DFT results

a-InGaZnO4 (low density, 4.75 g/cc), Ga atom (bonded to 4 O; 3.74 Å from the defect) at interstitial H (charge -1; as a hydroxyl; nearest metals Zn at 2.4 Å, In at 2.7 Å, In at 2.8 Å, Zn at 2.9 Å and In at 2.9 Å); HSE06 on r²SCAN geometries (remark: such values missed their lab check; a learned potential made the glass; metals trap two of the electrons, and in HSE06 such forms are almost never as stable as charge +1; includes a lasting rearrangement of the glass); ⁷¹Ga quadrupole coupling constant (C_Q) 9.3 MHz
CCHC(C)CHO/Ru(10-11); r²SCAN+rVV10//rev-vdW-DF2 (remark: the same calculation in rev-vdW-DF2 missed its lab check); E_form (ref. CH4(g), H2O(g), H2(g)) 5.17 eV
amorphous SiO2 with 4.1 OH per nm², Cl atom (bonded to Nb; Cl-Nb 2.26 Å) of intact adsorbed NbCl5, coverage 0.69 per nm²; HSE06 ΔSCF on r²SCAN+rVV10 geometries (remark: its lab check passed, but had no case like this; one small patch, and a learned potential made the glass; the surface is metastable, as it has a lower form); Cl 2p3/2 core ionization energy (relative to the vacuum level of the surface with no adsorbate, calibrated using one experimental peak) 205.12 eV
NH2NH/Mo(321); RPBE//rev-vdW-DF2 (remark: the same calculation in rev-vdW-DF2 missed its lab check); formation energy (reference species: NH3(g), H2(g)) 0.53 eV
W2C (ditungsten carbide) (P-31m, trigonal), interstitial H diffusion, no tunneling, in the fastest direction, within the (001) plane; RPBE + harmonic transition-state theory on rescaled r²SCAN geometries and vibrations (remark: not checked against measurements; most of the impurity would be trapped at vacancies, so a measured diffusivity would be lower; reaching this path from the most stable site may cost more); log10 of the diffusion coefficient in m²/s at 100 °C -12.3; log10 of the diffusion coefficient in m²/s at 400 °C -9.9; log10 of the diffusion coefficient in m²/s at 800 °C -8.8; activation energy for diffusion from the Arrhenius slope at 400 °C 0.38 eV; log₁₀[D₀/(m² s⁻¹)] at 400 °C -7.0
the aqueous cleavage of the Ga-P bond of Ga(OH)2(H2O)-PH2 (a cluster model of GaP) by OH⁻, no further explicit waters, etchant at 1 mol/L, hydrolysis; PBE0-D3(BJ)/SMD//B3LYP-D4 (remark: this method missed its lab check; includes the metal's uptake of water; the metal may hold too few waters; with so few waters the separated reactants lie too high, so the etchant seems too reactive); ΔG_RC relative to isolated reactants (T = 25 °C) -97.9 kJ/mol; activation free energy with respect to the isolated reactants at 25 °C (Ga–P scission with Ga–O formation and H transfer) -1.3 kJ/mol; ΔG_PC relative to isolated reactants (T = 25 °C) -97.9 kJ/mol
F-terminated α-Al2O3(0001) (15.3 F/nm²), ligand transfer F* + Zn(CH3)2 → CH3* + ZnF(CH3), which hands CH3 to a top Al atom (originally bonded to 3 O and 3 F), 1.37 nm² cell; transition-state theory on ωB97M-V//r²SCAN+rVV10 (remark: r2SCAN+rVV10 missed its lab check on barriers; a surface atom is also pulled from its site; the products lie above the transition state); log10 of the rate per empty site in s⁻¹ for gas-phase reactant at 1 Torr crossing the barrier at 150 °C -16.0; log10 of the rate per empty site in s⁻¹ for gas-phase reactant at 1 Torr crossing the barrier at 250 °C -12.5; log10 of the rate per empty site in s⁻¹ for gas-phase reactant at 1 Torr crossing the barrier at 350 °C -10.1; log10(k/s⁻¹) from the adsorbed state at 150 °C -8.3; log10(k/s⁻¹) from the adsorbed state at 250 °C -4.3; log10(k/s⁻¹) from the adsorbed state at 350 °C -1.6
diamond cubic Si (Fd-3m), interstitial C next to interstitial N, charge 0, spin 1/2, about Cs symmetry, nucleus: Si with 4 Si at 2.33 to 2.36 Å, 5.14 Å from the atom with the most spin, mean of 2 alike; PBEsol on HSE06 geometries (remark: the isotropic part lacks core polarization); A_iso(²⁹Si) -14.8 MHz; ²⁹Si dipolar hyperfine coupling T (A∥ = a_iso + 2T) -1.76 MHz
gaseous Sb2⁺, doublet, cation of: diantimony; ωB97X-D3(BJ); zero-point energy 0.019 eV; harmonic frequency 301 cm⁻¹
rhombohedral-stacked MoS2 bilayer in the AbA BcB configuration, under a vertical pressure of 8 GPa, sites lettered from the bottom, anions in capitals; r²SCAN+rVV10 (remark: not checked against measurements); E_VBM(Γ) − E_vac (top side) -5.299 eV; share of the VBM partial charge density in layer 1 from the bottom 45 %; share of the VBM partial charge density in layer 2 from the bottom 55 %; CBM at K vs. vacuum (top surface) -4.602 eV; fraction of the CBM state localized on layer 1 from the bottom 100 %; fraction of the CBM state localized on layer 2 from the bottom 0.00 %
RhAl (Pm-3m), free-standing 0.63 nm thick (110) film, 3 atomic layers, with 8 N atoms/nm² adsorbed in an ordered layer on the top face, 300 K, current along [1-10]; PBEsol on rescaled r²SCAN geometries (remark: not checked against measurements; functionals differ widely on its moments); ballistic-limit G/W 4.93 G₀/nm; ballistic conductance per unit area 0.606 ×10¹⁵ S/m²; ballistic G/A as a fraction of the bulk value 1.43; electrical conductivity normalized to the bulk value for the same constant relaxation time 0.644; ballistic conductance normalised by that of the bare film for the same transport direction 0.902
Ir (Fm-3m), free-standing 1.16 nm thick (100) film, 6 atomic layers, with 6.7 F atoms/nm² adsorbed in an ordered layer on the top face; r2SCAN; optimized spacing between layers 1 and 2, counted from the top surface 1.858 Å; optimized spacing between layers 2 and 3, counted from the top surface 1.929 Å; optimized spacing between layers 3 and 4, counted from the top surface 1.939 Å